DFT results

With r2SCAN + Boltzmann transport with a constant relaxation time, we obtain for Y5Ge3C (P6_3/mcm, hexagonal) (structure optimized with r2SCAN) (remark: this method missed its lab check on Hall coefficients for a constant mean free path; so anisotropic that a polycrystal's value can lie far from the mean) a weak-field ordinary Hall coefficient at 295 K with the magnetic field along the a axis of 7.72 ×10⁻¹⁰ m³/C, a R_H (ordinary, B → 0, B ∥ c, T = 295 K, negative if electron-like) of -59.0 ×10⁻¹⁰ m³/C and a direction-averaged initial slope dρ_H/dB of the ordinary Hall resistivity at 295 K (negative if electron-like) of -14.5 ×10⁻¹⁰ m³/C.
With r2SCAN+rVV10 on r2SCAN geometries, we obtain for cleavage on the (111) plane of CoAl (Pm-3m) (cut between atomic planes 0.81 Å apart, with Al outermost on one side and Co on the other) (remark: not checked against measurements; r2SCAN probably overstates the clean faces' magnetism) a relaxed work of separation W_sep in the 1×1 surface cell (both surfaces combined) of 6.11 J/m^2, an unrelaxed cleavage energy (total for both faces) of 6.28 J/m^2 and a σ_max of the rigid traction–separation curve (estimated at the r²SCAN peak position) of 36.3 GPa.
With HSE06 (partly with r2SCAN force constants) + T-matrix and Boltzmann transport, we obtain for Hf(Zn) in B4 ZnO (+2 charge state, 1 × 10²⁰ defects per cm³, excluding scattering by free carriers, isotropic average) (remark: the same calculation in r2SCAN missed its lab check on dopants that give free carriers; the defect's scattering is probably a little low; the change in the bonds probably reaches beyond the atoms calculated) a phonon thermal conductivity at room temperature with mean free paths limited to 20 nm by boundary scattering of 8.53 W m-1 K-1, a phonon thermal conductivity at room temperature with mean free paths limited to 100 nm by boundary scattering of 14.2 W m-1 K-1 and a phonon thermal conductivity at room temperature with mean free paths limited to 1000 nm by boundary scattering of 20.4 W m-1 K-1.
Calculations on Ti(Zr) in m-ZrO2 with r2SCAN with HSE06 band edges (remark: less sure for a partly filled d or f shell; the host's gap may be too narrow; this method missed its lab check) yield a (0/-) thermodynamic transition level above the valence band edge of 4.03 eV and a (0/-) thermodynamic transition level below the conduction band edge of 1.18 eV.